When the reactant complex of the gas-phase oxidative addition Rh(C2H4)Cp + PH3 → RhH(C2H4)(PH2)Cp (singlet) is calculated with PBE0-D3(BJ)//ωB97X-D3(BJ) (remark: not checked against measurements), the ΔH_298 with respect to the isolated reactants is -172.3 kJ mol⁻¹.

We ran binary-encounter-Bethe (BEB) theory on Hartree-Fock orbitals with an ωB97M-V threshold on gaseous InBr3(OMe2) (name: tribromo(dimethyl ether)indium) (remark: this method missed its lab check) and found that its peak total electron-impact ionisation cross-section is 22.1 Å².